Relaxed structures from a DFT study of interstitial H near the interface of nitrided SiO2 on 4H-SiC(11-20)

They can include metastable forms and reference structures, such as a clean host or a free molecule. Learned potentials proposed many of the starting structures, and made any amorphous part.

A periodic cell (C68H5N12O60Si107, net moment 1 μB), relaxed in HSE06:
252
Lattice="10.6618 0 0 0 10.0772 0 0.2082 1.0451 27.3764" pbc="T T T"
Si 2.628 0.159 0.611
C 2.719 2.121 0.577
Si 8.01 0.399 0.738
Si 0.944 2.873 0.654
Si 9.945 5.38 0.717
Si 6.189 7.812 0.73
C 6.298 9.685 0.718
Si 6.261 2.845 0.803
Si 4.587 5.274 0.794
Si 0.936 7.833 0.787
N 7.845 2.145 0.93
N 0.867 4.634 0.87
N 6.208 4.595 0.915
N 4.623 7.024 0.926
N 10.014 7.128 0.922
N 1.002 9.594 0.867
C 0.035 2.118 2.144
C 8.929 4.658 2.146
C 3.615 9.648 2.135
Si 0.072 0.229 2.182
Si 5.371 0.255 2.212
Si 3.576 2.734 2.212
Si 8.906 2.768 2.191
C 3.576 4.63 2.23
Si 1.814 5.263 2.215
Si 7.16 5.275 2.212
C 1.875 7.142 2.231
C 7.204 7.162 2.161
Si 3.644 7.741 2.22
Si 8.979 7.791 2.193
C 8.959 9.692 2.163
C 5.339 2.137 2.258
Si 2.715 0.207 3.714
Si 8.064 0.238 3.737
C 2.686 2.106 3.732
Si 0.912 2.741 3.728
Si 9.818 5.273 3.736
Si 6.296 7.788 3.737
C 0.935 9.676 3.745
C 6.283 9.68 3.734
C 8.056 2.139 3.757
Si 6.266 2.757 3.77
C 0.93 4.634 3.755
C 6.279 4.65 3.765
Si 4.49 5.264 3.767
C 4.517 7.164 3.773
C 9.829 7.174 3.756
Si 0.955 7.783 3.759
Si 0.055 0.229 5.283
Si 5.389 0.228 5.272
C 0.043 2.122 5.276
C 5.374 2.122 5.289
Si 3.594 2.739 5.275
Si 8.933 2.75 5.291
C 3.599 4.629 5.29
C 8.934 4.639 5.274
Si 1.824 5.262 5.285
Si 7.161 5.273 5.291
C 1.841 7.159 5.287
C 7.174 7.166 5.276
Si 3.617 7.786 5.292
Si 8.947 7.79 5.286
C 3.61 9.674 5.264
C 8.941 9.678 5.276
C 2.709 2.12 6.816
C 8.04 2.124 6.822
Si 0.935 2.745 6.812
Si 6.264 2.749 6.819
C 0.937 4.633 6.818
C 6.269 4.638 6.82
Si 4.493 5.265 6.82
Si 9.827 5.269 6.809
C 4.503 7.161 6.825
C 9.835 7.162 6.815
Si 0.948 7.785 6.816
Si 6.278 7.787 6.808
C 0.944 9.673 6.822
C 6.273 9.675 6.808
Si 2.717 10.305 6.809
Si 8.05 10.308 6.812
C 5.374 2.124 8.345
C 10.707 2.12 8.348
C 3.602 4.635 8.35
C 8.934 4.633 8.34
Si 1.828 5.265 8.348
Si 7.162 5.269 8.348
C 1.84 7.16 8.342
C 7.171 7.162 8.336
Si 8.945 7.785 8.343
C 3.607 9.676 8.349
C 8.941 9.674 8.346
Si 5.383 10.308 8.34
Si 3.599 2.746 8.355
Si 8.931 2.745 8.355
Si 3.613 7.786 8.356
Si 10.716 10.304 8.361
C 2.705 2.121 9.898
C 8.037 2.12 9.891
Si 0.927 2.74 9.887
Si 6.261 2.749 9.874
C 0.934 4.629 9.878
C 6.269 4.638 9.879
Si 4.496 5.268 9.878
Si 9.822 5.261 9.872
C 4.511 7.165 9.891
C 9.841 7.155 9.867
Si 0.955 7.781 9.873
Si 6.286 7.787 9.869
C 0.945 9.671 9.908
C 6.276 9.675 9.866
Si 2.72 10.303 9.894
Si 8.053 10.304 9.881
C 5.373 2.133 11.4
C 10.699 2.115 11.421
Si 8.915 2.732 11.438
Si 3.586 2.751 11.438
C 3.61 4.644 11.406
C 8.923 4.626 11.404
Si 1.829 5.253 11.404
Si 7.15 5.271 11.413
C 1.853 7.16 11.39
C 7.178 7.168 11.394
Si 3.632 7.787 11.432
Si 8.965 7.782 11.398
C 3.61 9.683 11.437
C 8.942 9.672 11.414
Si 5.396 10.31 11.396
Si 10.716 10.295 11.458
Si 6.244 2.757 12.949
Si 9.852 5.272 12.92
C 9.895 7.154 12.921
Si 0.997 7.778 12.936
C 6.292 9.675 12.932
C 2.662 2.132 13.02
C 8.005 2.091 12.998
Si 0.885 2.705 12.988
C 0.932 4.609 12.954
C 6.244 4.649 12.976
Si 4.473 5.277 12.958
C 4.554 7.16 13
Si 6.322 7.784 12.951
Si 2.708 10.326 12.982
Si 8.07 10.274 12.976
C 0.954 9.663 13.055
N 5.221 2.13 14.228
N 2.013 7.102 14.203
N 7.333 7.129 14.245
N 10.568 1.98 14.29
N 3.497 4.614 14.272
C 8.861 4.555 14.303
N 9.014 9.563 14.308
Si 3.645 2.866 14.444
Si 1.895 5.362 14.366
Si 7.212 5.377 14.426
Si 8.947 7.799 14.389
Si 5.354 10.447 14.351
Si 8.98 2.716 14.496
Si 3.586 7.817 14.459
C 3.654 9.681 14.458
Si 10.599 10.312 14.54
H 3.145 10.039 15.361
O 6.35 10.119 15.572
O 0.98 5.172 15.706
O 9.684 7.172 15.693
H 8.416 2.249 15.779
O 6.449 4.956 15.782
O 4.127 7.333 15.914
O 3.156 2.537 15.98
O 0.449 9.905 16.069
Si 10.714 6.24 16.541
O 4.152 4.7 17.108
Si 5.732 5.076 17.202
Si 6.38 10.027 17.156
H 0.942 7.139 17.263
Si 3.343 3.335 17.395
Si 4.612 7.617 17.426
O 9.78 5.354 17.545
O 5.106 9.144 17.596
O 7.733 9.326 17.627
O 5.82 6.59 17.743
Si 0.542 9.989 17.703
O 6.416 1.428 17.755
O 0.419 1.46 18.107
O 1.916 3.587 18.082
O 6.414 4.026 18.215
O 1.949 9.45 18.296
O 4.237 2.526 18.485
O 3.433 7.371 18.501
O 10.067 9.184 18.545
Si 5.843 2.593 18.686
Si 0.953 2.671 19.006
Si 8.527 9.312 19.023
Si 9.971 5.07 19.121
O 10.309 3.524 19.421
Si 2.764 8.553 19.375
O 0.585 5.958 19.575
O 7.959 8.049 19.847
O 8.268 10.623 19.945
O 8.698 5.53 20.011
O 3.968 9.376 20.066
O 6.325 2.375 20.194
O 1.801 2.183 20.289
O 1.835 7.976 20.573
Si 8.502 6.915 20.844
Si 0.751 6.839 20.912
Si 7.222 1.266 20.956
O 9.965 7.45 21.319
Si 4.573 9.843 21.485
O 6.152 10.229 21.473
Si 2.333 1.861 21.765
O 3.74 1.091 21.854
O 8.086 2.037 22.092
O 1.139 5.836 22.12
O 7.513 6.692 22.088
O 1.177 0.972 22.481
O 4.322 8.641 22.534
O 2.599 3.193 22.651
O 9.737 4.165 22.692
O 7.047 4.276 22.941
Si 8.364 3.327 23.04
Si 0.217 5.19 23.285
Si 6.855 5.844 23.312
O 5.31 6.345 23.533
Si 4.938 7.917 23.834
O 10.179 6.376 24.086
O 6.387 8.562 24.071
Si 1.014 10.837 24.074
Si 2.316 3.381 24.233
O 1.205 4.528 24.363
O 10.125 10.737 24.438
O 1.879 9.572 24.537
O 8.59 2.803 24.561
O 7.664 6.02 24.711
O 1.66 2.035 24.832
O 7.552 10.547 25.026
O 3.619 3.717 25.107
O 3.993 8.235 25.121
O 8.872 8.282 25.096
Si 8.888 1.352 25.197
Si 9.065 6.683 25.184
Si 7.417 8.961 25.218
Si 2.834 9.169 25.775
Si 4.048 3.98 26.639
O 9.486 6.127 26.64
O 6.88 8.417 26.631
O 3.378 10.483 26.622
O 9.157 1.336 26.783
H 0.409 3.607 26.798
O 1.886 8.363 26.808
O 5.596 3.463 26.852
O 4.115 5.606 26.862
H 5.967 11.074 27.204

A periodic cell (C68H5N12O60Si107, charge -1), relaxed in HSE06:
252
Lattice="10.6618 0 0 0 10.0772 0 0.2082 1.0451 27.3764" pbc="T T T"
Si 2.619 0.151 0.606
C 2.708 2.114 0.57
Si 0.933 2.865 0.65
Si 8 0.393 0.732
Si 9.935 5.372 0.711
Si 6.18 7.804 0.725
C 6.289 9.678 0.71
Si 6.251 2.838 0.797
Si 4.577 5.266 0.79
Si 0.928 7.825 0.781
N 7.835 2.138 0.92
N 0.858 4.627 0.861
N 6.198 4.588 0.906
N 4.613 7.017 0.917
N 10.004 7.12 0.912
N 0.993 9.587 0.858
C 0.025 2.11 2.136
C 8.919 4.65 2.137
C 3.606 9.64 2.127
Si 0.062 0.221 2.177
Si 5.362 0.247 2.207
Si 3.566 2.726 2.208
Si 8.896 2.76 2.186
C 3.567 4.623 2.222
Si 1.804 5.255 2.21
Si 7.15 5.267 2.207
C 1.866 7.135 2.222
C 7.195 7.154 2.152
Si 3.635 7.733 2.215
Si 8.97 7.783 2.187
C 8.95 9.685 2.153
C 5.329 2.129 2.25
Si 2.705 0.2 3.711
Si 8.055 0.231 3.733
C 2.676 2.098 3.724
C 8.047 2.132 3.748
Si 0.902 2.733 3.725
C 0.92 4.626 3.746
Si 9.808 5.265 3.731
C 9.819 7.167 3.747
Si 6.287 7.78 3.734
C 0.925 9.668 3.737
C 6.273 9.672 3.725
Si 6.256 2.749 3.766
C 6.27 4.643 3.757
Si 4.481 5.256 3.763
C 4.507 7.156 3.765
Si 0.945 7.775 3.755
Si 0.045 0.221 5.28
Si 5.38 0.22 5.27
C 5.364 2.115 5.28
C 10.695 2.114 5.267
Si 3.584 2.731 5.272
Si 8.923 2.743 5.287
C 3.59 4.621 5.281
C 8.925 4.632 5.263
Si 1.814 5.254 5.283
Si 7.152 5.264 5.288
C 1.831 7.151 5.278
C 7.165 7.158 5.267
Si 3.608 7.777 5.289
Si 8.938 7.782 5.283
C 3.6 9.666 5.255
C 8.931 9.67 5.266
C 2.699 2.112 6.807
C 8.03 2.116 6.811
Si 0.924 2.737 6.81
Si 6.255 2.741 6.816
C 0.928 4.625 6.809
C 6.26 4.63 6.81
Si 4.484 5.256 6.818
Si 9.817 5.26 6.806
C 4.494 7.153 6.816
C 9.826 7.154 6.805
Si 0.939 7.777 6.814
Si 6.269 7.779 6.807
C 0.934 9.665 6.813
C 6.264 9.667 6.799
Si 2.708 10.297 6.808
Si 8.04 10.3 6.81
C 5.363 2.115 8.335
C 10.697 2.112 8.338
C 3.593 4.627 8.34
C 8.925 4.626 8.326
Si 1.818 5.256 8.348
Si 7.153 5.259 8.347
C 1.831 7.152 8.333
C 7.161 7.153 8.328
Si 8.936 7.776 8.343
C 3.597 9.667 8.34
C 8.931 9.665 8.336
Si 5.374 10.299 8.339
Si 3.589 2.738 8.354
Si 8.921 2.738 8.354
Si 3.604 7.777 8.355
Si 10.706 10.297 8.36
C 2.695 2.112 9.888
C 8.028 2.112 9.879
Si 0.915 2.733 9.886
Si 6.253 2.741 9.872
C 0.924 4.621 9.867
C 6.26 4.629 9.868
Si 9.809 5.25 9.875
Si 4.487 5.258 9.878
C 9.832 7.146 9.857
C 4.502 7.156 9.882
Si 0.943 7.772 9.871
Si 6.278 7.776 9.871
C 0.935 9.663 9.898
C 6.267 9.665 9.857
Si 2.709 10.295 9.892
Si 8.044 10.297 9.881
C 5.362 2.123 11.389
C 10.689 2.108 11.409
Si 3.577 2.745 11.434
Si 8.902 2.733 11.44
C 3.596 4.637 11.397
C 8.923 4.622 11.388
Si 1.811 5.243 11.408
Si 7.15 5.254 11.415
C 1.843 7.152 11.38
C 7.17 7.155 11.386
Si 3.622 7.775 11.431
Si 8.959 7.767 11.402
C 3.6 9.673 11.427
C 8.931 9.66 11.403
Si 5.387 10.3 11.394
Si 10.702 10.29 11.455
Si 6.249 2.755 12.94
C 0.917 4.603 12.947
C 9.883 7.141 12.913
Si 0.977 7.766 12.93
C 6.284 9.661 12.923
C 2.651 2.124 13.008
C 8 2.082 12.984
Si 0.868 2.705 12.987
C 6.238 4.641 12.964
Si 9.8 5.237 12.98
Si 4.479 5.263 12.953
C 4.548 7.149 12.991
Si 6.324 7.764 12.958
C 0.939 9.657 13.047
Si 2.691 10.319 12.974
Si 8.059 10.281 12.969
N 5.212 2.117 14.211
N 2.005 7.091 14.184
N 7.333 7.116 14.241
N 10.549 1.986 14.273
N 3.493 4.603 14.259
N 8.998 9.563 14.294
Si 5.342 10.438 14.333
Si 3.64 2.859 14.427
C 8.925 4.607 14.414
Si 1.887 5.348 14.356
Si 7.29 5.328 14.418
Si 3.573 7.806 14.444
Si 8.941 7.791 14.383
C 3.642 9.67 14.444
Si 8.967 2.803 14.488
Si 10.569 10.329 14.524
H 3.133 10.028 15.347
O 6.324 10.103 15.566
H 8.392 2.221 15.726
O 6.398 4.941 15.728
O 1.033 5.168 15.729
O 9.716 7.262 15.708
O 4.106 7.331 15.907
O 3.152 2.527 15.969
O 0.435 9.922 16.057
Si 10.673 6.205 16.493
O 4.137 4.699 17.106
Si 6.366 10.01 17.143
Si 5.726 5.063 17.155
H 0.892 7.077 17.27
Si 3.33 3.333 17.377
Si 4.607 7.598 17.412
O 9.746 5.34 17.532
O 5.101 9.123 17.603
O 7.722 9.315 17.616
O 5.816 6.572 17.723
Si 0.528 9.977 17.682
O 6.4 1.404 17.761
O 0.408 1.441 18.118
O 1.905 3.574 18.076
O 6.406 4.015 18.18
O 1.936 9.434 18.278
O 4.224 2.523 18.473
O 3.437 7.355 18.504
O 10.059 9.178 18.543
Si 5.831 2.591 18.661
Si 0.939 2.664 18.994
Si 8.518 9.305 19.006
Si 9.954 5.06 19.095
O 10.297 3.516 19.417
Si 2.75 8.539 19.354
O 0.571 5.938 19.57
O 7.951 8.048 19.845
O 8.256 10.616 19.934
O 8.689 5.52 20.006
O 3.94 9.38 20.057
O 6.316 2.383 20.177
O 1.788 2.185 20.287
O 1.826 7.963 20.561
Si 8.496 6.907 20.828
Si 7.207 1.267 20.931
Si 0.741 6.827 20.895
O 9.957 7.438 21.315
Si 4.557 9.842 21.467
O 6.134 10.232 21.456
Si 2.32 1.859 21.755
O 3.725 1.086 21.858
O 8.07 2.032 22.078
O 1.133 5.832 22.115
O 7.508 6.688 22.08
O 1.163 0.972 22.476
O 4.315 8.638 22.521
O 2.588 3.189 22.649
O 9.725 4.16 22.686
O 7.036 4.271 22.935
Si 8.351 3.32 23.024
Si 0.206 5.186 23.272
Si 6.847 5.841 23.299
O 5.302 6.342 23.523
Si 4.929 7.914 23.82
O 10.168 6.37 24.079
O 6.378 8.557 24.063
Si 1.003 10.834 24.067
Si 2.301 3.377 24.228
O 1.19 4.523 24.356
O 10.114 10.73 24.433
O 8.576 2.794 24.547
O 1.868 9.568 24.53
O 7.652 6.016 24.703
O 1.646 2.031 24.829
O 7.541 10.54 25.018
O 3.605 3.713 25.102
O 3.982 8.232 25.107
O 8.861 8.276 25.09
Si 8.876 1.347 25.188
Si 9.055 6.676 25.176
Si 7.407 8.954 25.211
Si 2.824 9.165 25.767
Si 4.036 3.974 26.635
O 9.477 6.12 26.631
O 6.868 8.411 26.623
O 3.369 10.478 26.613
O 9.144 1.332 26.773
O 5.586 3.457 26.843
H 0.401 3.6 26.792
O 1.877 8.357 26.799
O 4.106 5.6 26.855
H 5.957 11.067 27.197

A periodic cell (C68H5N12O60Si107, charge -1), relaxed in HSE06:
252
Lattice="10.6618 0 0 0 10.0772 0 0.2082 1.0451 27.3764" pbc="T T T"
Si 2.63 0.166 0.613
C 2.721 2.129 0.574
Si 0.949 2.884 0.649
Si 8.013 0.406 0.741
Si 9.951 5.386 0.701
Si 6.206 7.815 0.734
C 6.301 9.69 0.717
Si 6.26 2.854 0.798
Si 4.589 5.283 0.792
Si 0.934 7.842 0.794
N 7.844 2.153 0.929
N 0.874 4.643 0.872
N 6.209 4.604 0.915
N 4.634 7.034 0.926
N 10.012 7.134 0.923
N 1.003 9.603 0.871
C 0.036 2.131 2.14
C 8.931 4.67 2.138
C 3.617 9.661 2.139
Si 0.072 0.241 2.182
Si 5.373 0.266 2.21
Si 3.577 2.746 2.208
Si 8.906 2.78 2.187
C 3.579 4.644 2.229
Si 1.817 5.275 2.216
Si 7.162 5.286 2.212
C 1.878 7.156 2.236
C 7.207 7.173 2.173
Si 3.649 7.754 2.219
Si 8.981 7.801 2.196
C 8.96 9.703 2.169
C 5.34 2.148 2.256
Si 2.716 0.223 3.715
Si 8.065 0.254 3.74
C 2.687 2.122 3.729
Si 0.913 2.757 3.725
Si 9.819 5.288 3.733
Si 6.298 7.803 3.742
C 0.936 9.692 3.746
C 6.283 9.696 3.734
C 8.058 2.156 3.756
Si 6.266 2.772 3.768
C 0.931 4.65 3.754
C 6.281 4.665 3.766
Si 4.492 5.279 3.767
C 4.518 7.179 3.773
C 9.832 7.189 3.759
Si 0.957 7.799 3.762
Si 0.056 0.248 5.284
Si 5.389 0.247 5.274
C 0.043 2.141 5.272
C 5.374 2.142 5.288
Si 3.594 2.758 5.274
Si 8.933 2.769 5.291
C 3.6 4.648 5.289
C 8.935 4.659 5.274
Si 1.824 5.281 5.287
Si 7.162 5.291 5.294
C 1.842 7.178 5.289
C 7.175 7.185 5.279
Si 3.618 7.804 5.293
Si 8.948 7.808 5.289
C 3.611 9.693 5.263
C 8.941 9.697 5.277
C 2.709 2.143 6.812
C 8.04 2.147 6.821
Si 0.934 2.767 6.811
Si 6.264 2.771 6.82
C 0.937 4.656 6.817
C 6.269 4.66 6.823
Si 4.493 5.287 6.823
Si 9.827 5.291 6.815
C 4.503 7.183 6.823
C 9.835 7.184 6.816
Si 0.948 7.807 6.818
Si 6.278 7.809 6.812
C 0.943 9.696 6.819
C 6.273 9.698 6.808
Si 2.717 10.327 6.81
Si 8.05 10.331 6.815
C 5.373 2.149 8.343
C 10.706 2.146 8.341
C 8.934 4.66 8.347
C 1.839 7.185 8.341
C 7.17 7.187 8.337
Si 8.944 7.811 8.348
C 3.607 9.701 8.346
C 8.94 9.7 8.345
Si 5.382 10.333 8.343
Si 3.598 2.771 8.356
Si 8.931 2.771 8.359
C 3.601 4.66 8.35
Si 1.826 5.291 8.351
Si 7.161 5.295 8.355
Si 3.612 7.811 8.357
Si 10.716 10.33 8.361
C 2.704 2.149 9.892
C 8.035 2.151 9.89
Si 0.926 2.769 9.883
Si 6.26 2.778 9.878
C 0.933 4.658 9.877
C 6.268 4.667 9.884
Si 4.494 5.296 9.885
Si 9.819 5.29 9.889
C 4.509 7.192 9.885
C 9.838 7.185 9.87
Si 0.953 7.811 9.875
Si 6.284 7.816 9.873
C 0.944 9.7 9.899
C 6.275 9.704 9.866
Si 2.719 10.33 9.895
Si 8.052 10.334 9.886
C 10.697 2.147 11.404
C 5.373 2.164 11.399
Si 3.584 2.78 11.438
Si 8.914 2.763 11.444
C 3.611 4.673 11.411
C 8.917 4.658 11.425
Si 1.826 5.288 11.41
Si 7.145 5.303 11.427
C 1.848 7.193 11.386
C 7.177 7.199 11.392
Si 3.628 7.815 11.43
Si 8.963 7.819 11.406
C 3.611 9.712 11.43
C 8.938 9.71 11.414
Si 5.395 10.34 11.402
Si 10.717 10.327 11.457
C 0.921 4.647 12.941
Si 9.833 5.307 12.94
C 9.886 7.192 12.924
Si 0.991 7.816 12.944
C 6.293 9.71 12.934
C 8.009 2.147 13.007
C 2.659 2.163 13.004
Si 0.88 2.745 12.974
Si 6.244 2.786 12.956
C 6.257 4.678 12.997
Si 4.472 5.305 12.975
C 4.551 7.188 12.982
Si 6.317 7.815 12.952
C 0.946 9.703 13.036
Si 8.073 10.319 12.99
Si 2.7 10.354 12.979
N 5.22 2.152 14.221
N 2.016 7.119 14.187
N 7.321 7.158 14.239
N 10.556 2.047 14.253
N 3.479 4.635 14.276
N 9.012 9.604 14.305
Si 3.638 2.881 14.439
Si 1.873 5.39 14.377
Si 3.582 7.839 14.446
Si 8.933 7.85 14.401
Si 5.352 10.469 14.366
Si 8.989 2.794 14.502
C 8.983 4.697 14.521
Si 7.226 5.404 14.457
C 3.648 9.704 14.451
Si 10.611 10.371 14.557
H 3.121 10.054 15.348
O 6.35 10.13 15.58
O 0.905 5.181 15.683
O 9.628 7.136 15.697
H 8.413 2.29 15.764
O 6.42 4.967 15.79
O 4.192 7.317 15.849
O 3.153 2.495 15.948
Si 9.974 5.539 15.89
O 0.487 10.033 16.013
O 4.093 4.634 17.103
Si 5.666 5.035 17.209
Si 6.394 9.994 17.169
H 0.995 8.259 17.276
Si 3.282 3.259 17.393
O 9.529 5.115 17.375
Si 4.576 7.601 17.394
O 5.11 9.112 17.577
O 7.748 9.302 17.64
Si 0.663 9.644 17.735
O 6.393 1.393 17.777
O 5.742 6.541 17.768
O 1.826 3.434 18.016
O 0.371 1.224 18.092
O 6.354 3.981 18.215
O 3.308 7.372 18.347
O 4.19 2.472 18.488
Si 5.793 2.546 18.701
O 10.061 9.106 18.73
O 2.07 9.699 18.724
Si 0.836 2.487 18.912
Si 9.857 4.945 18.949
Si 8.525 9.263 19.063
O 10.195 3.405 19.26
O 0.463 5.872 19.359
Si 2.798 8.468 19.428
O 8.61 5.452 19.869
O 7.872 8.009 19.869
O 8.185 10.574 19.972
O 6.255 2.324 20.22
O 4.171 8.942 20.161
O 1.643 2.23 20.303
O 1.861 7.742 20.547
Si 0.695 6.668 20.745
Si 8.449 6.81 20.756
Si 7.161 1.215 20.979
O 9.931 7.28 21.237
Si 4.577 9.71 21.501
O 3.639 0.93 21.594
O 6.121 10.194 21.574
Si 2.287 1.782 21.679
O 1.065 5.621 21.937
O 7.489 6.56 22.036
O 8.025 1.979 22.123
O 1.167 0.921 22.493
O 2.714 3.042 22.631
O 9.647 4.114 22.668
O 4.283 8.668 22.703
O 6.972 4.196 23.007
Si 8.303 3.265 23.056
Si 0.19 5.096 23.181
Si 6.85 5.785 23.306
O 5.32 6.314 23.583
Si 4.958 7.881 23.916
O 10.242 6.309 24.036
O 6.425 8.498 24.119
Si 1.056 10.792 24.082
Si 2.353 3.311 24.177
O 1.199 4.419 24.235
O 1.931 9.527 24.544
O 10.176 10.699 24.495
O 8.594 2.756 24.576
O 7.718 5.975 24.675
O 1.721 1.981 24.84
O 3.61 3.73 25.096
Si 9.127 6.63 25.13
O 8.928 8.23 25.073
O 7.6 10.492 25.05
Si 8.923 1.318 25.213
O 4.042 8.189 25.232
Si 7.478 8.907 25.234
Si 2.862 9.146 25.802
Si 4.043 3.987 26.624
O 9.535 6.11 26.611
O 3.39 10.473 26.644
O 6.961 8.391 26.669
O 9.175 1.335 26.804
O 5.594 3.472 26.848
H 0.419 3.623 26.788
O 1.885 8.36 26.826
O 4.115 5.611 26.863
H 5.973 11.075 27.199
